ordered Rb2AuI0.5Cl0.5 (P2/m, No. 10)
functional: r2SCAN+rVV10 shifted to the HSE06 gap
refractive index at 589 nm (perpendicular to the ab plane): 1.96
refractive index at 589 nm (along b): 2.00
refractive index at 589 nm (along a): 2.00

delafossite CuFeO2
functional: r2SCAN+U shifted to the HSE06 gap
refractive index at 589 nm (across c): 3.59
refractive index at 589 nm (along c): 3.35

Al1 Ba3 P3 (Pnma, No. 62)
functional: r2SCAN+rVV10 shifted to the HSE06 gap
refractive index at 589 nm (along a): 3.32
refractive index at 589 nm (along b): 3.50
refractive index at 589 nm (along c): 3.42

H2 Po1 Th1 (Pmmn, No. 59)
functional: r2SCAN shifted to the HSE06 gap + spin-orbit coupling
refractive index at 589 nm (along a): 4.50
refractive index at 589 nm (along b): 4.60
refractive index at 589 nm (along c): 5.13

Cs3 Pa1 S6 Sn2 (C2/m, No. 12)
functional: r2SCAN+rVV10 shifted to the HSE06 gap
refractive index at 589 nm (perpendicular to the ab plane): 2.42
refractive index at 589 nm (along b): 2.79
refractive index at 589 nm (along a): 2.80

Cs2Sr2BiSb (P4mm)
functional: r2SCAN shifted to the HSE06 gap + spin-orbit coupling
refractive index at 589 nm (across c): 3.21
refractive index at 589 nm (along c): 3.26

Li2 O4 Sn1 Sr1 (I-42m, No. 121)
functional: r2SCAN shifted to the HSE06 gap
refractive index at 589 nm (across c): 1.83
refractive index at 589 nm (along c): 1.87

Al1 Te6 Y3 (Cmc21, No. 36)
functional: r2SCAN+rVV10 shifted to the HSE06 gap
refractive index at 589 nm (along a): 3.45
refractive index at 589 nm (along b): 3.48
refractive index at 589 nm (along c): 3.38

ScNbCo2Bi2 (Pmn21)
functional: r2SCAN shifted to the HSE06 gap
refractive index at 589 nm (along a): 6.55
refractive index at 589 nm (along b): 6.61
refractive index at 589 nm (along c): 6.58

SrSi(PO4)2 (C2/m)
functional: r2SCAN shifted to the HSE06 gap
refractive index at 589 nm (along a): 1.63
refractive index at 589 nm (along b): 1.63
refractive index at 589 nm (perpendicular to the ab plane): 1.66

Cs3 La1 Te6 Tm2 (C2/m, No. 12)
functional: r2SCAN+rVV10 shifted to the HSE06 gap
refractive index at 589 nm (perpendicular to the ab plane): 2.59
refractive index at 589 nm (along b): 2.78
refractive index at 589 nm (along a): 2.78

Ra2SrPoO6 (R-3)
functional: r2SCAN shifted to the HSE06 gap
refractive index at 589 nm (across c): 2.02
refractive index at 589 nm (along c): 2.01

Cl6 Co1 Ni1 Rb1 (P312, No. 149)
functional: r2SCAN+U+rVV10 shifted to the HSE06 gap
refractive index at 589 nm (across c): 1.95
refractive index at 589 nm (along c): 1.87

Fe1 Mg3 O8 Si2 (Pmc21, No. 26)
functional: r2SCAN+U shifted to the HSE06 gap
refractive index at 589 nm (along a): 1.70
refractive index at 589 nm (along b): 1.72
refractive index at 589 nm (along c): 1.70

Bi2 Ca1 O6 Ti1 (R3, No. 146)
functional: r2SCAN shifted to the HSE06 gap + spin-orbit coupling
refractive index at 589 nm (across c): 2.55
refractive index at 589 nm (along c): 2.39

Cr1 S3 Sc1 (R-3, No. 148)
functional: r2SCAN shifted to the HSE06 gap
refractive index at 589 nm (across c): 3.79
refractive index at 589 nm (along c): 3.80

Ca1 Hf1 Na2 O4 (P2/m, No. 10)
functional: r2SCAN shifted to the HSE06 gap
refractive index at 589 nm (at 38° from c): 1.77
refractive index at 589 nm (along b): 1.85
refractive index at 589 nm (at 18° from a): 1.89

Ag2 Ge1 S3 (Imm2, No. 44)
functional: r2SCAN shifted to the HSE06 gap
refractive index at 589 nm (along a): 2.31
refractive index at 589 nm (along b): 2.86
refractive index at 589 nm (along c): 3.09

Cr1 F1 O1 (Cmcm, No. 63)
functional: r2SCAN+U+rVV10 shifted to the HSE06 gap
refractive index at 589 nm (along a): 1.97
refractive index at 589 nm (along b): 1.73
refractive index at 589 nm (along c): 1.86

Ca1 O12 S3 Ti1 (R3c, No. 161)
functional: r2SCAN shifted to the HSE06 gap
refractive index at 589 nm (across c): 1.73
refractive index at 589 nm (along c): 1.74

Ca1 Fe2 Na1 O12 Si4 (P1, No. 1)
functional: r2SCAN+U shifted to the HSE06 gap
refractive index at 589 nm (at 30° from a): 1.74
refractive index at 589 nm (at 29° from b): 1.79
refractive index at 589 nm (at 44° from c): 1.82

Ra2 S4 V1 (P21/m, No. 11)
functional: r2SCAN+rVV10 shifted to the HSE06 gap
refractive index at 589 nm (nearly perpendicular to the bc plane): 2.27
refractive index at 589 nm (at 8° from c): 2.33
refractive index at 589 nm (at 9° from b): 2.42

Cl3 O1 V1 (Pnma, No. 62)
functional: r2SCAN+rVV10 shifted to the HSE06 gap
refractive index at 589 nm (along a): 1.94
refractive index at 589 nm (along b): 2.03
refractive index at 589 nm (along c): 2.02

In7 S10 (R32, No. 155)
functional: r2SCAN+rVV10 shifted to the HSE06 gap
refractive index at 589 nm (across c): 2.48
refractive index at 589 nm (along c): 2.52

O6 Pt2 Sr3 (C2/c, No. 15)
functional: r2SCAN shifted to the HSE06 gap
refractive index at 589 nm (at 36° from c): 2.13
refractive index at 589 nm (along b): 2.17
refractive index at 589 nm (at 35° from a): 2.32

Se2 Zr1 (P21/m, No. 11)
functional: r2SCAN shifted to the HSE06 gap
refractive index at 589 nm (at 12° from c): 3.82
refractive index at 589 nm (along b): 4.31
refractive index at 589 nm (at 30° from a): 4.75

Rb3CePr2S6 (C2/m)
functional: r2SCAN+rVV10 shifted to the HSE06 gap
refractive index at 589 nm (perpendicular to the ab plane): 1.98
refractive index at 589 nm (along b): 2.09
refractive index at 589 nm (along a): 2.09

C5H12BaCl2O11P2 (C2/m, No. 12)
functional: r2SCAN+rVV10 shifted to the HSE06 gap
refractive index at 589 nm (at 3° from a): 1.60
refractive index at 589 nm (along b): 1.62
refractive index at 589 nm (nearly perpendicular to the ab plane): 1.64

LaAuTe2 (Pbcm)
functional: r2SCAN+rVV10 shifted to the HSE06 gap
refractive index at 589 nm (along a): 4.29
refractive index at 589 nm (along b): 4.31
refractive index at 589 nm (along c): 4.85

C20H13NO2 (P21, No. 4)
functional: r2SCAN+rVV10 shifted to the HSE06 gap
refractive index at 589 nm (along b): 1.73
refractive index at 589 nm (nearly perpendicular to the bc plane): 2.05
refractive index at 589 nm (at 6° from c): 2.43

Ba2NpMoO6 (C2/m)
functional: r2SCAN+U shifted to the HSE06 gap
refractive index at 589 nm (at 4° from c): 2.56
refractive index at 589 nm (along b): 2.57
refractive index at 589 nm (nearly perpendicular to the bc plane): 2.97

Ce1 Cl8 Li2 Sr1 (P2/m, No. 10)
functional: r2SCAN+rVV10 shifted to the HSE06 gap
refractive index at 589 nm (at 42° from a): 1.82
refractive index at 589 nm (along b): 1.86
refractive index at 589 nm (at 38° from c): 1.93